With r2SCAN, we obtain for an In atom (bonded to 6 O at 2.13 to 2.33 Å) (the lower in coupling of 2 such) in amorphous indium-gallium oxide (3:1 In:Ga) (defect-free, quenched sample 6) (remark: such values missed their lab check, which had only other elements; a learned potential made the glass) a quadrupole coupling C_Q of ¹¹⁵In of -170 MHz and a field-gradient asymmetry η of 0.79. Calculations on an In atom (neighbours O at 2.04, 2.15, 2.22 and 2.24 Å; H at 1.78 Å; nearest metal Ga at 3.07 Å; 1.78 Å from the defect) at an O vacancy holding one H (charge -1; as H on metal; the missing O was bonded to 2 In and 1 Ga; nearest metals In at 1.9 Å, Ga at 1.9 Å, In at 2.4 Å, Zn at 2.6 Å and Zn at 3.3 Å) in amorphous 2:1:3 indium-gallium-zinc oxide with HSE06 on r2SCAN geometries (remark: such values missed their lab check, which had only other elements; a learned potential made the glass; it may ionize in a larger cell; metals trap two of the electrons, and in HSE06 such forms are almost never as stable as charge +1; the sign means little, as η is near 1) yield a quadrupole coupling C_Q of ¹¹⁵In of -280 MHz and a field-gradient asymmetry η of 0.97. With r2SCAN, we obtain for an In atom (bonded to 5 O; 3.87 Å from the defect) at an O vacancy with one H 3.7 Å away (charge -1; as H on metal; the missing O was bonded to 1 In and 2 Zn; the metals nearest to the vacant site are Zn at 1.7 Å, In at 1.8 Å, Zn at 1.8 Å, Zn at 3.0 Å and In at 3.4 Å) in amorphous In-Zn oxide (In:Zn = 2:1) (remark: such values missed their lab check, which had only other elements; a learned potential made the glass; it may ionize in a larger cell; metals trap two of the electrons, and in HSE06 such forms are almost never as stable as charge +1) a quadrupole coupling C_Q of ¹¹⁵In of 159 MHz and a field-gradient asymmetry η of 0.52. With r2SCAN, we obtain for an In atom (bonded to 5 O at 2.06 to 2.23 Å) in amorphous indium-zinc oxide (5:1 In:Zn) (defect-free, quenched sample 7) (remark: such values missed their lab check, which had only other elements; a learned potential made the glass) a quadrupole coupling C_Q of ¹¹⁵In of 182 MHz and a field-gradient asymmetry η of 0.19.